Calculated properties

| Compound | Space group | System | Functional | Remark | Result |
|---|---|---|---|---|---|
| Zr2CN | R-3m | - | DFT-PBE | doubtful | mean NN distance 2.319 Å; cell parameter along the c axis 16.11 Å |
| CoNi4Si10 | I4/mmm | under uniaxial strain of -3% in the [100] direction, other dimensions fixed | DFT-PBEsol | - | mean NN distance 2.283 Å; minimum distance from Si to its nearest neighbors 2.270 Å; maximum first-shell Si–neighbour separation r_max 2.730 Å |
| MgZnPI | - | 2D sheet, uniaxial strain of +2% in the sheet plane, transverse to the shortest primitive vector | DFT (LDA) | - | mean NN distance 2.472 Å; vertical distance between the top and bottom atoms 4.034 Å; minimum distance from I to its nearest neighbors 2.848 Å; maximum first-shell I–neighbour separation r_max 2.858 Å; in-plane strain perpendicular to the loading direction -0.722 % |
| PbSnO2 | - | 2D sheet, uniaxial ε = -0.75% along the shortest lattice translation | DFT-PBEsol | - | mean NN distance 2.251 Å; vertical distance between the top and bottom atoms 2.382 Å; minimum distance from O to its nearest neighbors 2.235 Å; maximum first-shell O–neighbour separation r_max 2.298 Å; in-plane strain perpendicular to the loading direction 0.776 % |
| Sr2TiSnO6 | P4mm | biaxially strained by +2.25% in the (001) plane, cell otherwise fixed | DFT (LDA) | - | mean NN distance 2.097 Å; minimum distance from Sn to its nearest neighbors 1.978 Å; maximum first-shell Sn–neighbour separation r_max 2.056 Å |
| TaNb4C5 | C2/m | at the lattice parameters of TaNb4N5 | DFT-r2SCAN | - | mean NN distance 2.193 Å; mean C-site bond distance (CN = 6) 2.213 Å |
| BaCaSn2O6 | P4/mmm | at the lattice parameters of SrCaSn2O6 | DFT-PBEsol | - | mean NN distance 2.171 Å; mean Ba-site bond distance (CN = 12) 2.896 Å |
| RuIrSi4 | P4/mmm | on the lattice of RuCoSi4 | DFT-PBE | - | mean NN distance 2.383 Å; mean Ir-site bond distance (CN = 8) 2.404 Å |
| ScAlO3 | R32 | +1.5% biaxial strain in the (11-20) plane, other dimensions held | DFT-PBEsol | - | mean NN distance 1.970 Å; minimum distance from O to its nearest neighbors 1.920 Å; maximum first-shell O–neighbour separation r_max 2.030 Å |
| La4N3F3 | P2/m | biaxially strained by -4.5% in the (001) plane, cell otherwise fixed | DFT-PBE | - | mean NN distance 2.392 Å; minimum distance from La to its nearest neighbors 2.251 Å; maximum first-shell La–neighbour separation r_max 2.768 Å |
| TiNbGe2 | Pmm2 | on the lattice of TiVGe2 | DFT-PBE | - | mean NN distance 2.663 Å; mean Nb-site bond distance (CN = 12) 2.811 Å |
| Heusler MnFe2Al | Fm-3m | on the lattice of MnFe2Si | DFT-PBEsol | - | mean NN distance 2.391 Å; mean Al-site bond distance (CN = 8) 2.391 Å |
| AlBNP | P-6m2 | +4.5% shear strain between [1-100] and [11-20] | PBE+D3(BJ) | - | mean NN distance 1.814 Å; minimum distance from Al to its nearest neighbors 1.818 Å; maximum first-shell Al–neighbour separation r_max 1.833 Å |
| Ga3PAs2 | Cm | under uniaxial strain of +2% in the [010] direction, other dimensions fixed | DFT-PBE | - | mean NN distance 2.438 Å; minimum distance from As to its nearest neighbors 2.462 Å; maximum first-shell As–neighbour separation r_max 2.528 Å |
| VSSe | - | 2D sheet, at the lattice parameters of TiSSe | DFT-PBEsol | - | mean NN distance 2.408 Å; vertical distance between the top and bottom atoms 2.856 Å; mean V-site bond distance (CN = 6) 2.436 Å |
| BaSrF4 | Pmn2_1 | sheared by +1.2% between the [010] and [100] axes | DFT-PBE | - | mean NN distance 2.522 Å; minimum distance from Sr to its nearest neighbors 2.454 Å; maximum first-shell Sr–neighbour separation r_max 2.689 Å |
| BaCdOS | R3m | at the lattice parameters of BaSrOS | DFT-PBE | - | mean NN distance 2.582 Å; mean Cd-site bond distance (CN = 6) 2.858 Å |
| PbSn2O3 | P4/nmm | under uniaxial strain of +1.5% in the [001] direction, other dimensions fixed | rev-vdW-DF2 | - | mean NN distance 2.268 Å; minimum distance from O to its nearest neighbors 2.258 Å; maximum first-shell O–neighbour separation r_max 2.315 Å |
| Ba2GeO4 | Pnma | at the lattice parameters of Ba2SiO4 | DFT-PBEsol | - | mean NN distance 1.985 Å; mean Ge-site bond distance (CN = 4) 1.757 Å |
| ScGe2SbTe5 | P3m1 | biaxially strained by +1.5% in the (0001) plane, cell otherwise fixed | rev-vdW-DF2 | - | mean NN distance 2.954 Å; minimum distance from Ge to its nearest neighbors 2.935 Å; maximum first-shell Ge–neighbour separation r_max 3.124 Å |
| FeNbSe4 | P-6m2 | under uniaxial strain of +1.5% in the [11-20] direction, other dimensions fixed | rev-vdW-DF2 | - | mean NN distance 2.510 Å; minimum distance from Fe to its nearest neighbors 2.426 Å; maximum first-shell Fe–neighbour separation r_max 2.434 Å |
| Ge3Si | P3m1 | sheared by +4.5% between the [0001] and [11-20] axes | DFT-PBEsol | - | mean NN distance 2.416 Å; minimum distance from Si to its nearest neighbors 2.408 Å; maximum first-shell Si–neighbour separation r_max 2.430 Å |
| GaAlSb2 | Cm | sheared by +2.25% between the [100] and [010] axes | DFT-r2SCAN | - | mean NN distance 2.801 Å; minimum distance from Sb to its nearest neighbors 2.785 Å; maximum first-shell Sb–neighbour separation r_max 3.489 Å |
| SnSi2Ge3 | I-4m2 | sheared by +1.2% between the [100] and [001] axes | DFT-PBE | - | mean NN distance 2.481 Å; minimum distance from Ge to its nearest neighbors 2.449 Å; maximum first-shell Ge–neighbour separation r_max 2.632 Å |